Computed values

r2SCAN meta-GGA predicts that Fe₂Pt (I4/mmm, #139) has a density of 12.65 g/cm³, an energy relative to competing phases of 65 meV atom⁻¹, a cohesive energy (E_coh) of 5.19 eV atom⁻¹ and a density of states at the Fermi level of 0.62 per eV per atom.